Q: What does PBEsol give for ScInN2 in R-3m?
A: The lowest optical phonon at the zone centre (negative if imaginary) is 133.2 cm⁻¹, the mean electronic relative permittivity is 9.094, the long-wavelength refractive index (mean over directions) is 3.016 and the birefringence (extraordinary less ordinary index) is -0.088.

Q: What does TM give for orthorhombic ordered In₀.₂₅Ga₀.₇₅P₀.₂₅Sb₀.₇₅ in Pmm2 (remark: doubtful: it includes the strain energy of another functional's geometry)?
A: The formation energy is -0.08 eV per atom.

Task: estimate the rVV10 result for C4H6N6S3 in C2/c (remark: without LO-TO splitting).
Answer: highest zone-center phonon 3431 cm⁻¹

Task: estimate the rVV10 result for triclinic C₇H₇ClO₄ in P1̄ (under an applied pressure of 1 GPa) (remark: without LO-TO splitting).
Answer: highest zone-center phonon 3432 cm⁻¹

Q: What does MS-B86bl give for orthorhombic Fe1 Pd1 Pt2 in Pmmm?
A: The formation energy is -0.22 eV per atom.

Q: What does r2SCAN give for tetragonal Cu1 Ir5 in P4/mmm?
A: The bulk modulus is 319 GPa.

Task: estimate the r2SCAN result for rhombohedral As1 F3 Ge3 O4 in R3.
Answer: lattice constant a 11.77 Å, lattice constant c 4.649 Å, density 3.695 g/cm³, mean distance to the nearest neighbour 1.801 Å, shortest distance from As to its first shell of neighbours 1.693 Å and longest distance from As to its first shell of neighbours 1.698 Å

Q: What does HSE06 give for tetragonal Ag12 Nb1 Sb2 Zr1 in I4/mmm (at the lattice parameters of ZrNbPd₁₂Sb₂)?
A: The calculated band gap is 0.00 eV.

Q: What does PBEsol give for cubic Fe1 Ni3 S4 in P4̄3m?
A: The longitudinal speed of sound in a polycrystal is 4.437 km/s, the transverse speed of sound in a polycrystal is 2.461 km/s and the elastic Debye temperature is 324.0 K.

Task: estimate the TASK result for Rb2NaTa3O9 in P-3m1.
Answer: electron effective mass 0.44 electron masses

Task: estimate the PBEsol result for tetragonal Hf1 In2 Rh4 Si1 in P4/mmm ((001) plane strained biaxially by -1%).
Answer: density of states within about 0.2 eV of the Fermi level 0.458 states/eV per atom, energy relative to the unstrained cell 1.982 meV/atom and mean in-plane stress, positive in tension -1.995 GPa

Q: What does AM05 give for A15 Cr₃Ge?
A: The volume is 11.5 Å³ per atom.

Task: estimate the r2SCAN result for Ag3PSe4 in P-43m.
Answer: density of states within about 0.2 eV of the Fermi level 0.116 states/eV per atom, shear modulus (Hill average) 10.40 GPa, Young's modulus (Hill average) 29.21 GPa, elastic constant C11 60.26 GPa, elastic constant C12 46.32 GPa and elastic constant C44 13.60 GPa

Q: What does r2SCAN-L give for MgInSnSb in P4mm (+0.75% uniaxial strain along [001])?
A: The energy relative to the unstrained cell is -1.836 meV/atom and the uniaxial stress, positive in tension is 0.148 GPa.

Task: estimate the PBEsol result for Pt2P in I4/mcm (on the lattice of Ni2P).
Answer: density of states within about 0.4 eV of the Fermi level 0.426 states/eV per atom

Q: What does N12 give for orthorhombic Cu1 O2 Pb1 in Cmmm (at the lattice parameters of CaCuO₂)?
A: The density of states within about 0.2 eV of the Fermi level is 0.319 states/eV per atom.

Q: What does PBEsol+DMFT give for tetragonal Mn1 Nb1 Pd6 in P4/mmm (under an applied pressure of 10 GPa)?
A: The largest lasting moment of a d shell in the paramagnet is 4.109 μB and the largest instantaneous moment of a d shell is 4.185 μB.

Q: What does PBEsol give for Pt4Ag3Sn in I4/mmm (+2.4% biaxial strain in the (110) plane)?
A: The reflectance at 589 nm is 59.21 %, the refractive index at 589 nm is 2.696, the extinction coefficient at 589 nm is 3.575 and the extinction coefficient at 193 nm is 1.664.

Q: What does r2SCAN give for wolframite-type NiMoO₄ (up-up-down magnetic order)?
A: The magnetic moment is 0.11 μB per atom.

Q: What does PBEsol+SOC give for TiRuNi3Co3 in Amm2?
A: The density of states within about 0.2 eV of the Fermi level is 1.326 states/eV per atom, the largest spin moment on one atom is 1.499 μB and the largest orbital moment on one atom, in size is 0.092 μB.

Q: What does PET-OMat-S (machine-learned potential) give for monoclinic Co8 Ni1 Ru2 in C2/m (remark: without LO-TO splitting)?
A: The highest zone-center phonon is 246 cm⁻¹.

Task: estimate the LDA result for trigonal Ir3 Pt2 Rh1 in P3m1 (remark: doubtful: it includes the strain energy of another functional's geometry).
Answer: formation energy 0.08 eV per atom

Q: What does PBEsol give for tetragonal Co1 Fe1 In1 in I4mm (remark: doubtful)?
A: The magnetocrystalline anisotropy (positive for an easy axis) is -0.030 meV/atom and the magnetocrystalline anisotropy per volume (positive for an easy axis) is -0.353 MJ/m³.

Q: What does TASK give for trigonal Ag2 Ba1 Mg1 O8 V2 in P3̄ (-1.6% [0001] uniaxial strain)?
A: The calculated band gap is 3.62 eV.